Simulation summary

GaTlZnO4 (space group #160), under uniaxial strain of -2% in the [11-20] direction | DFT-PBE (remark: doubtful) | hole effective mass (harmonic mean over directions): 0.537 m0